## CdBeSe2 [Pna21], Al on Be's site, in the growth that favours it most
r2SCAN with HSE06 band edges results
formation energy with Fermi level in mid gap: -0.17 eV

## AlSiO₃ [#162], Hᵢ defect, at the chemical potential limit most favorable to the defect
r2SCAN with HSE06 band edges results
formation energy with Fermi level in mid gap: 2.66 eV